Computed values

Formula, Symmetry, Case, Method, Remark, Result
LiO₃Ru, "R3̄c, no. 167", -, DFT-PBEsol, -, lowest optical-branch frequency at the BZ center (negative for an imaginary mode) -159.5 1/cm
(001)-oriented neptunium dodecaboride surface, "Fm3̄m, no. 225", d_slab = 7.4 Å, v2-sregTM, -, density of states N(E) averaged over approximately EF ± 0.2 eV 0.279 states/eV per atom; spin polarisation of the electronic states near the Fermi level -27.73 %; highest spin moment of any atom 2.782 μB
Au₂Ca₄Sr, "P2₁/m, no. 11", -, AM05, -, density of states N(E) averaged over approximately EF ± 0.4 eV 0.810 states/eV per atom
KNaZnO2, C2/c, "(001) surface, 8.9 Å film", hybrid DFT (HSE06), -, electron affinity 1.50 eV
MoNbSn₄, "I4/mcm, no. 140", "substitutional Sb impurity at the Sn site (Sb_{Sn}), site fraction 1/16", hybrid DFT (HSE06), -, density of states N(E) averaged over approximately EF ± 0.4 eV 0.432 states/eV per atom
(100)-oriented BaPdSi₃ surface, "I4mm, no. 107", d_slab = 6.6 Å, r²SCAN+SOC, -, E_vac − EF 3.57 eV
AgIn₅S₄Se₄, "P4̄2m, no. 111", "substitutional N impurity at the Se site (N_{Se}), site fraction 1/8", HISS, -, calculated largest gap near EF 1.422 eV; calculated E_LUMO − E_HOMO 1.422 eV; net μ_spin per cell 1 μB; highest spin moment of any atom 0.789 μB
Cd₇Se₅Te₃Zn, "Pm, no. 6", "neutral interstitial Te (Teᵢ), supercell size: 32 atoms, reference: pure elements", r²SCAN+D3(BJ), -, defect formation enthalpy ΔHf 1.98 eV
Ag₆AuZn₂, "C2/m, no. 12", -, DFT-PBEsol, -, V/N 16.1 Å^3/atom
(001)-oriented AgCo₄Se₈ surface, "F4̄3m, no. 216", d_slab = 14.9 Å, hybrid DFT (HSE06), doubtful: it includes the strain energy of another functional's geometry, E_surf 0.42 J m-2
La4PoTe3, Pm-3m, "neutral La vacancy (next to 6 Te), 32-atom cell, from the pure elements", hybrid DFT (HSE06), doubtful: it includes the strain energy of another functional's geometry, defect formation enthalpy ΔHf 1.61 eV
MoIr2Al8, Immm, "neutral Mo vacancy, 44-atom cell", DFT-PBEsol, -, density of states N(E) averaged over approximately EF ± 0.4 eV 0.233 states/eV per atom